Calculated properties

Bi₂OSe₂, 2D sheet | HSE06@PBE | ionization energy 5.7 eV
Zr2SnPtSe8, sheet, -1.6% uniaxial strain along a shortest lattice vector | LDA | ionization energy 5.5 eV
NbMo₂ReS₈, 2D sheet, +2% in-plane biaxial strain | PBE | ionization energy 5.4 eV
WPBr, sheet | PBE (remark: doubtful) | ionization energy 5.9 eV
GaS, sheet, +1.2% biaxial strain in its plane | PBE | ionization energy 6.2 eV
Ge₂SSe, 2D sheet, uniaxially strained by +1% along a shortest lattice vector | LAK (remark: doubtful) | ionization energy 4.3 eV
Bi₂Te₂O, 2D sheet | PBE (remark: doubtful) | ionization energy 4.9 eV
InSe, 2D sheet, -1.2% in-plane uniaxial strain perpendicular to the shortest lattice vector | PBE0@PBE | ionization energy 6.8 eV
MoSSe, 2D sheet | r2SCAN (remark: doubtful) | ionization energy 6.2 eV
BiSb₃Se₃Te₃, 2D sheet, +1.2% in-plane biaxial strain | PBE (remark: doubtful) | ionization energy 5.0 eV
GeS, 2D sheet, +2.4% in-plane biaxial strain | HSE06@PBE | ionization energy 5.2 eV
H3OCl, sheet | PBE | ionization energy 8.0 eV